DFT results

formula & case & functional & remark & result \\
\hline
Ru(0001) slab carrying a complete H adlayer in the fcc hollows & reaction HfCp(NMe2)3 → Hf(C5H5)(NMe2)2* + NMe2* (HfCp(NMe2)3 = (cyclopentadienyl)tris(dimethylamido)hafnium), surface cell area 1.01 nm², p = 10 Pa & transition-state theory on r2SCAN+rVV10 & this method missed its lab check on sticking probabilities; a lower path may exist; a lower, reacted state exists; another reaction may be faster; crowded by its periodic images; the product can fall back, so it assumes a further step that takes 1 s; with estimated vibrations & log10 of the net rate per site in s⁻¹, ignoring competing reactions (150 °C) -16.1; log10 of the net rate per site in s⁻¹, ignoring competing reactions (250 °C) -16.0; log10 of the net rate per site in s⁻¹, ignoring competing reactions (350 °C) -15.9; log10 of the net rate per site in s⁻¹, ignoring competing reactions (450 °C) -15.8 \\
Si(100) (2×1) reconstructed surface with every dimer atom capped by one Cl & reaction SiH3Cl → SiH3* + Cl* (opening one of the surface's Si-Si bonds), surface cell area 1.18 nm², p = 10 Pa & transition-state theory on r2SCAN+rVV10 & this method missed its lab check on sticking probabilities; the product can fall back, so it assumes a further step that takes 1 s; with estimated vibrations & log10 of the net rate per site in s⁻¹, ignoring competing reactions (150 °C) -33.1; log10 of the net rate per site in s⁻¹, ignoring competing reactions (250 °C) -29.0; log10 of the net rate per site in s⁻¹, ignoring competing reactions (350 °C) -26.4; log10 of the net rate per site in s⁻¹, ignoring competing reactions (450 °C) -24.5 \\
methylated a-SiO₂ representing SiOCH, with surface densities of 2.8 nm⁻² for Si-CH₃ and 1.4 nm⁻² for OH & reaction O-[C5H13O2Si]* + MoO2Cl2 → O-MoO2Cl* + [C5H13O2Si]Cl at a full inhibitor layer of trimethoxy(propyl)silane (bound by Si(nPr)(OMe)3 + H* → SiC5H13O2* + CH4O; 0.7 per nm²), surface cell area 1.45 nm², p = 10 Pa & transition-state theory on HSE06-D3(BJ)//r2SCAN+rVV10 & not checked against measurements; one patch of a glass that a learned potential made; the slab may have a lower form; with estimated vibrations & log10 of the net rate per site in s⁻¹, ignoring competing reactions (250 °C) -9.4; log10 of the net rate per site in s⁻¹, ignoring competing reactions (400 °C) -7.4; log10 of the net rate per site in s⁻¹, ignoring competing reactions (550 °C) -6.0 \\
a-Al₂O₃ slab with 7.2 surface OH per nm² & reaction O-H* + HfCl4 → O-HfCl3* + HCl at a full inhibitor layer of (dimethylamino)trimethylsilane (bound by SiMe3(NMe2) + H* → SiC3H9* + C2H7N; 2.7 per nm²), less one molecule per cell,, surface cell area 1.11 nm², p = 10 Pa & transition-state theory on rev-vdW-DF2//r2SCAN+rVV10 & not checked against measurements; one patch of a glass that a learned potential made; the slab has a lower form; with estimated vibrations & log10 of the net rate per site in s⁻¹, ignoring competing reactions (150 °C) 2.4; log10 of the net rate per site in s⁻¹, ignoring competing reactions (250 °C) 3.9; log10 of the net rate per site in s⁻¹, ignoring competing reactions (350 °C) 3.8 \\
non-crystalline Si₃N₄ with 4.3 surface NH₂ and 4.3 surface NH per square nanometer & reaction C4H7O2* + H* → nPrCOOH at a full inhibitor layer of butanoic acid (bound by nPrCOOH + NH2* → C4H7O2* + NH3; 4.3 per nm²), simulation cell cross-section 1.16 nm² & transition-state theory on HSE06-D3(BJ)//r2SCAN+rVV10 & r2SCAN+rVV10 missed its lab check on layers' densities and losses; a higher saddle may lie on the way; its edge-sharing tetrahedra may be unusually reactive; one patch of a glass that a learned potential made; the loss may only thin the layer; the slab has a lower form; with estimated vibrations & log10 of the net rate per site in s⁻¹, ignoring competing reactions (150 °C) -32.9; log10 of the net rate per site in s⁻¹, ignoring competing reactions (250 °C) -23.2; log10 of the net rate per site in s⁻¹, ignoring competing reactions (350 °C) -16.7; log10 of the net rate per site in s⁻¹, ignoring competing reactions (450 °C) -12.0 \\
amorphous HfO2 with 6.7 OH per nm² & reaction MoO2Br2 → MoO2Br* + Br*, 1.19 nm² cell, gas at 10 Pa & transition-state theory on HSE06-D3(BJ)//r2SCAN+rVV10 & r2SCAN+rVV10 missed its lab check on sticking probabilities; a lower path may exist; one patch of a glass that a learned potential made; other bonds change too; the product can fall back, so it assumes a further step that takes 1 s; the saddle may be that of another motion; with estimated vibrations & log10 of the net rate per site in s⁻¹, ignoring competing reactions (150 °C) 0.1; log10 of the net rate per site in s⁻¹, ignoring competing reactions (250 °C) 0.2; log10 of the net rate per site in s⁻¹, ignoring competing reactions (350 °C) 0.2; log10 of the net rate per site in s⁻¹, ignoring competing reactions (450 °C) -0.5 \\
Cu₂O(100) with 5.6 bridging OH/nm² (model of native copper oxide) & reaction Hf(NEtMe)4 → Hf(NEtMe)3* + NEtMe* (with further changes of bonds; Hf(NEtMe)4 = tetrakis(ethylmethylamido)hafnium), surface cell area 1.43 nm², p = 10 Pa & transition-state theory on optB88-vdW//r2SCAN+rVV10 & r2SCAN+rVV10 missed its lab check on sticking probabilities; a higher saddle may lie on the way; an unconfirmed saddle; from a constrained structure, not a true saddle; other bonds change too; the product can fall back, so it assumes a further step that takes 1 s; with estimated vibrations & log10 of the net rate per site in s⁻¹, ignoring competing reactions (150 °C) 4.1; log10 of the net rate per site in s⁻¹, ignoring competing reactions (250 °C) 3.4; log10 of the net rate per site in s⁻¹, ignoring competing reactions (350 °C) 1.6; log10 of the net rate per site in s⁻¹, ignoring competing reactions (450 °C) -1.0 \\
clean Mo(110) & reaction C4H10N* → C4H8 + NH2* at a full inhibitor layer of butylamine (bound by BuNH2 → C4H10N* + ½ H2; 5.9 per nm²), simulation cell cross-section 1.54 nm² & transition-state theory on rev-vdW-DF2//r2SCAN+rVV10 & r2SCAN+rVV10 missed its lab check on layers' densities and losses; a lower path may exist; the loss may only thin the layer; with estimated vibrations & log10 of the net rate per site in s⁻¹, ignoring competing reactions (150 °C) -3.8; log10 of the net rate per site in s⁻¹, ignoring competing reactions (250 °C) -0.3; log10 of the net rate per site in s⁻¹, ignoring competing reactions (350 °C) 2.0; log10 of the net rate per site in s⁻¹, ignoring competing reactions (450 °C) 3.7 \\
bare Cu(111) & reaction HfCp(NMe2)3 → Hf(C5H5)(NMe2)2* + NMe2* (HfCp(NMe2)3 = (cyclopentadienyl)tris(dimethylamido)hafnium) at a full inhibitor layer of 1,3-dimethylimidazol-2-ylidene (bound by IMe → C5H7N2* + ½ H2; 3.4 per nm²), less one molecule per cell,, 1.48 nm² cell, gas at 10 Pa & transition-state theory on rev-vdW-DF2//r2SCAN+rVV10 & not checked against measurements; the inhibitors move aside, over an unknown barrier; the product can fall back, so it assumes a further step that takes 1 s; with estimated vibrations & log10 of the net rate per site in s⁻¹, ignoring competing reactions (150 °C) -37.1; log10 of the net rate per site in s⁻¹, ignoring competing reactions (250 °C) -33.3; log10 of the net rate per site in s⁻¹, ignoring competing reactions (350 °C) -30.7 \\
bare TiN(100) & reaction EtSH → SH* + C2H5* (EtSH = ethanethiol), 1.16 nm² cell, gas at 10 Pa & transition-state theory on optB88-vdW//r2SCAN+rVV10 & r2SCAN+rVV10 missed its lab check on sticking probabilities; a lower path may exist; the product can fall back, so it assumes a further step that takes 1 s; with estimated vibrations & log10 of the net rate per site in s⁻¹, ignoring competing reactions (150 °C) -0.6; log10 of the net rate per site in s⁻¹, ignoring competing reactions (250 °C) -0.8; log10 of the net rate per site in s⁻¹, ignoring competing reactions (350 °C) -2.6; log10 of the net rate per site in s⁻¹, ignoring competing reactions (450 °C) -3.9 \\
bare W(110) & reaction HfCp2Cl2 → Hf(C5H5)2Cl* + Cl* (HfCp2Cl2 = dichlorobis(cyclopentadienyl)hafnium) at a full inhibitor layer of bis(dimethylamino)dimethylsilane (bound by SiMe2(NMe2)2 → SiC4H12N* + C2H6N*; 1.3 per nm²), 1.48 nm² cell, gas at 10 Pa & transition-state theory on optB88-vdW//r2SCAN+rVV10 & not checked against measurements; a product has no bond to the surface, and might desorb; its electronic state is in doubt; the inhibitors move aside, over an unknown barrier; the product can fall back, so it assumes a further step that takes 1 s; with estimated vibrations & log10 of the net rate per site in s⁻¹, ignoring competing reactions (150 °C) -19.6; log10 of the net rate per site in s⁻¹, ignoring competing reactions (250 °C) -18.7; log10 of the net rate per site in s⁻¹, ignoring competing reactions (350 °C) -18.1 \\